First-principles data

Q: What does r2SCAN with HSE06 band edges give for a H interstitial defect in Ba3Y2O6 in I4/mmm (at the defect's most favorable μ limit)?
A: The defect formation energy ΔH_D,q (q = +1, E_F = E_V) is -1.61 eV and the defect formation energy ΔH_D,q (q = -1, E_F = E_V) is 3.12 eV.